Calculations on Al3Ta2Hf4C3 in C2/c with r2SCAN meta-GGA yield a D(E) averaged from about 0.4 eV below to about 0.4 eV above EF of 0.311 states/eV per atom.
Calculations on Ni9Ti2Sb in P4/mmm with HISS yield a D(E) averaged from about 0.4 eV below to about 0.4 eV above EF of 0.274 states/eV per atom.
Calculations on a Bi-on-Sn substitution (BiSn) (8-fold site) in Sn4Hf5 in P6_3/mcm (1 in every 16 substituted) with DFT-LDA yield a D(E) averaged from about 0.4 eV below to about 0.4 eV above EF of 0.516 states/eV per atom.
Calculations on Te3P4 in C2/m with HSE06+D3(BJ) yield a D(E) averaged from about 0.4 eV below to about 0.4 eV above EF of 0.175 states/eV per atom.
With HSEsol+SOC, we obtain for B substituting for C in Mo2AlC in R3m (25% B) a D(E) averaged from about 0.4 eV below to about 0.4 eV above EF of 0.376 states/eV per atom.
Calculations on a Cl-on-Se substitution (ClSe) (next to 1 Mo and 2 Ti) in NbMo2TiSe8 in Pmm2 (1 in every 16 substituted) with SOGGA11 yield a D(E) averaged from about 0.4 eV below to about 0.4 eV above EF of 0.533 states/eV per atom.
Calculations on Bi2Pt in P-3m1 with OFR2 yield a D(E) averaged from about 0.4 eV below to about 0.4 eV above EF of 0.578 states/eV per atom.
With HSE06 hybrid DFT, we obtain for Br substituting for Se in a sheet of NbWS3Se (1 in 6) a D(E) averaged from about 0.4 eV below to about 0.4 eV above EF of 0.264 states/eV per atom.
Calculations on Cu substituting for Pd (next to 8 Pd and 4 Sc) in ScHfPd6 in P4/mmm (1 in 24) with vdW-DF-C09 (remark: doubtful) yield a D(E) averaged from about 0.4 eV below to about 0.4 eV above EF of 0.187 states/eV per atom.
With HSE06 hybrid DFT, we obtain for substitutional Bi on the Ir site in cubic Ir2O7Sc2 in Fd-3m (1 of 8 replaced) a D(E) averaged from about 0.4 eV below to about 0.4 eV above EF of 0.109 states/eV per atom.
Calculations on a neutral native Al interstitial (Al_i) in AlInLa in P31m (27-atom host supercell) with HSE06 hybrid DFT (remark: doubtful: the cells may differ in a second way, such as a distortion that only some of them made, so their differences needn't come from the stated change) yield a D(E) averaged from about 0.4 eV below to about 0.4 eV above EF of 0.349 states/eV per atom.
With r²SCAN+SOC, we obtain for a Nb-on-Ta substitution (NbTa) in W3Ta2C5 in P-6m2 (12.5% Nb substitution) a D(E) averaged from about 0.4 eV below to about 0.4 eV above EF of 0.397 states/eV per atom.
Calculations on an Al-on-Ta substitution (AlTa) (site 1 of 2) in 4Hb-TaS2 (1 in every 12 substituted) with r²SCAN+SOC yield a D(E) averaged from about 0.4 eV below to about 0.4 eV above EF of 0.462 states/eV per atom.
With rev-vdW-DF2, we obtain for Cu2Sr3O7 in I4/mmm a D(E) averaged from about 0.4 eV below to about 0.4 eV above EF of 0.532 states/eV per atom.
With r²SCAN+SOC, we obtain for a neutral Ru-on-W antisite (next to 4 Pt, 4 Ru and 4 W) in W3Ru3Pt2 in Pmmm (32-atom cell) a D(E) averaged from about 0.4 eV below to about 0.4 eV above EF of 0.592 states/eV per atom.
With DFT-LDA, we obtain for beta-MoGe2 in I4/mmm a D(E) averaged from about 0.4 eV below to about 0.4 eV above EF of 0.268 states/eV per atom.
Calculations on Na substituting for Fe in L12 Fe3Pt in Pm-3m (1 in 24) with r²SCAN+rVV10 (remark: doubtful: the cells may differ in a second way, such as a distortion that only some of them made, so their differences needn't come from the stated change) yield a D(E) averaged from about 0.4 eV below to about 0.4 eV above EF of 0.733 states/eV per atom, a near-EF spin polarization of -71.49 %, a total spin moment per cell of 71.39 μB and a largest single-site spin moment (m_max) of 3.241 μB.
With PBEsol+D3(BJ), we obtain for a neutral native Ge interstitial (Ge_i) in Ge5Si3C6 in P1 (28-atom host supercell) a D(E) averaged from about 0.4 eV below to about 0.4 eV above EF of 0.104 states/eV per atom.
With HSEsol, we obtain for Ta3Ru2Al in P4/mmm a D(E) averaged from about 0.4 eV below to about 0.4 eV above EF of 0.462 states/eV per atom.
Calculations on Pb6S5 in C2/m with DFT (PBEsol) yield a D(E) averaged from about 0.4 eV below to about 0.4 eV above EF of 0.207 states/eV per atom, a shear modulus (VRH average) of 19.09 GPa, an isotropic Young's modulus in the Voigt–Reuss–Hill (VRH) scheme of 50.22 GPa, a VRH Poisson's ratio of 0.316, a polycrystalline longitudinal sound velocity of 2.989 km s⁻¹ and a polycrystalline transverse sound velocity of 1.552 km s⁻¹.
Calculations on a Mn-on-Co substitution (MnCo) (next to 4 B, 2 Co and 9 Ni) in Ni3Co4FeB4 in Amm2 (1 in every 12 substituted) with r2SCAN meta-GGA yield a D(E) averaged from about 0.4 eV below to about 0.4 eV above EF of 0.584 states/eV per atom, a near-EF spin polarization of -50.54 %, a total spin moment per cell of 27.68 μB and a largest single-site spin moment (m_max) of 3.196 μB.
With r²SCAN+rVV10, we obtain for a Sn-on-Ga substitution (Sn_Ga) in GaNiV4C2 in P-6m2 (1 in every 4 substituted) a D(E) averaged from about 0.4 eV below to about 0.4 eV above EF of 0.611 states/eV per atom.
With DFT (PBEsol), we obtain for a Sb-on-Au substitution (SbAu) in Au4Ti in C2/m (1 in every 24 substituted) a D(E) averaged from about 0.4 eV below to about 0.4 eV above EF of 0.674 states/eV per atom.
Calculations on MnP-type PdSi in Pnma with AM05 yield a D(E) averaged from about 0.4 eV below to about 0.4 eV above EF of 0.283 states/eV per atom.